Computed values

CuP2TeO8 (No. 11)
functional: DFT-HSE06
calculated direct band gap: 4.14 eV
calculated SOC-corrected band gap: 4.07 eV